Simulation summary

When CoIrNb₂Ni₈ (Pmn2₁) (m/n superlattice, m = 2, n = 2) is calculated with r2SCAN meta-GGA, the computed band gap is 0.00 eV.
We ran r2SCAN meta-GGA on YTi2Co (P21/m) and found that its computed band gap is 0.00 eV.
We ran DFT (PBEsol) on AlPd₂Sn (P2₁/c) (m/n superlattice, m = 2, n = 2) and found that its computed band gap is 0.00 eV.
We ran HSE06 hybrid DFT on GaTi₂Zn₃ (R3̄m) and found that its computed band gap is 0.00 eV.